{"formula": "InTe", "sg": "Fm-3m", "case": "(1 1 0) surface, 11.1 Å film", "xc": "DFT (PBE)", "density of states N(E) averaged over approximately E_F ± 0.2 eV [states/eV per atom]": 0.501}
{"formula": "HfTiSi4", "sg": "F222", "case": "(1 1 0) surface, 4.2 Å film", "xc": "AM05", "density of states N(E) averaged over approximately E_F ± 0.2 eV [states/eV per atom]": 0.438}
{"formula": "ZrTiGe2Si2", "sg": "C2", "case": "(1 0 0) surface, 6.6 Å film", "xc": "DFT (PBE)", "density of states N(E) averaged over approximately E_F ± 0.2 eV [states/eV per atom]": 0.565}
{"formula": "Pt2Si3", "sg": "P6_3/mmc", "case": "(0001) surface, 6.0 Å film", "xc": "r2SCAN meta-GGA", "remark": "doubtful", "density of states N(E) averaged over approximately E_F ± 0.2 eV [states/eV per atom]": 0.311}
{"formula": "CoNiGeSi3", "sg": "R3m", "case": "(11-20) surface, 3.8 Å film", "xc": "r2SCAN meta-GGA", "density of states N(E) averaged over approximately E_F ± 0.2 eV [states/eV per atom]": 0.452}
{"formula": "ScS", "case": "thin (110)-oriented layer, about 9 Å thick, with Pb for the outermost Sc", "xc": "DFT-LDA", "density of states N(E) averaged over approximately E_F ± 0.2 eV [states/eV per atom]": 0.386}
{"formula": "ReFe3", "sg": "P6_3/mmc", "case": "(10-11) surface, 8.8 Å film", "xc": "DFT-LDA", "remark": "doubtful", "density of states N(E) averaged over approximately E_F ± 0.2 eV [states/eV per atom]": 1.207}
{"formula": "Pt2Sn3", "sg": "P6_3/mmc", "case": "(0001) surface, 13.0 Å film", "xc": "r2SCAN meta-GGA", "density of states N(E) averaged over approximately E_F ± 0.2 eV [states/eV per atom]": 0.416}
{"formula": "Ta3WMo2", "sg": "Amm2", "case": "(0 1 0) surface, 6.4 Å film", "xc": "r2SCAN meta-GGA", "density of states N(E) averaged over approximately E_F ± 0.2 eV [states/eV per atom]": 1.096}
{"formula": "Hf5ZrN6", "sg": "C2/m", "case": "(1 0 0) surface, 9.7 Å film", "xc": "r2SCAN meta-GGA", "density of states N(E) averaged over approximately E_F ± 0.2 eV [states/eV per atom]": 0.372}
{"formula": "LaSb2", "sg": "Cmce", "case": "(1 1 0) surface, 8.9 Å film", "xc": "WC", "density of states N(E) averaged over approximately E_F ± 0.2 eV [states/eV per atom]": 0.585}
{"formula": "HfTiSi2", "sg": "Pmc2_1", "xc": "r2SCAN meta-GGA", "density of states N(E) averaged over approximately E_F ± 0.2 eV [states/eV per atom]": 0.237}
{"formula": "CdI2-type FeBr2", "case": "2D slab, 2 layers", "xc": "LDA (VWN)", "density of states N(E) averaged over approximately E_F ± 0.2 eV [states/eV per atom]": 1.013, "spin polarisation in the vicinity of the Fermi level [%]": -100, "largest atomic spin magnetic moment [μB]": 3.452}
{"formula": "WMoSi4", "sg": "C2/m", "case": "(100) surface, 3.9 Å film", "xc": "DFT-LDA", "density of states N(E) averaged over approximately E_F ± 0.2 eV [states/eV per atom]": 1.147}
{"formula": "NbZrS2Te2", "sg": "P2/m", "xc": "DFT-LDA", "density of states N(E) averaged over approximately E_F ± 0.2 eV [states/eV per atom]": 0.550}
{"formula": "LiHg3", "sg": "P6_3/mmc", "case": "(0001) surface, 7.1 Å film", "xc": "DFT-LDA", "density of states N(E) averaged over approximately E_F ± 0.2 eV [states/eV per atom]": 0.401}
{"formula": "PdNiGeSi", "sg": "Pmn21", "case": "(100) surface, 6.9 Å film", "xc": "DFT (PBEsol)", "density of states N(E) averaged over approximately E_F ± 0.2 eV [states/eV per atom]": 0.430}
{"formula": "AuLiGa", "sg": "F-43m", "case": "(1 1 0) surface, 19.1 Å film", "xc": "r2SCAN meta-GGA", "density of states N(E) averaged over approximately E_F ± 0.2 eV [states/eV per atom]": 0.391}
{"formula": "ScTaRu2Si2", "sg": "Pmn2_1", "case": "(1 0 0) surface, 8.0 Å film", "xc": "r2SCAN+rVV10", "density of states N(E) averaged over approximately E_F ± 0.2 eV [states/eV per atom]": 0.673}
{"formula": "FeTi2S4", "sg": "C2/m", "xc": "revPBE", "density of states N(E) averaged over approximately E_F ± 0.2 eV [states/eV per atom]": 0.516}
{"formula": "NbMoSe4", "sg": "Pmma", "case": "2D slab, 1 layer", "xc": "PBE+rVV10L", "density of states N(E) averaged over approximately E_F ± 0.2 eV [states/eV per atom]": 0.694}
{"formula": "NbTaMo2", "sg": "Fm-3m", "case": "(1 1 0) surface, 9.0 Å film", "xc": "DFT (PBE)", "density of states N(E) averaged over approximately E_F ± 0.2 eV [states/eV per atom]": 0.924}
{"formula": "cuprostibite (Cu2Sb)", "xc": "DFT (PBE)", "density of states N(E) averaged over approximately E_F ± 0.2 eV [states/eV per atom]": 0.317}
{"formula": "B2 ScRu", "xc": "DFT (PBEsol)", "density of states N(E) averaged over approximately E_F ± 0.2 eV [states/eV per atom]": 0.986}